Simulation summary

epsilon-cobalt monosilicide; DFT-r2SCAN; magnetic moment: 0.00 μB/atom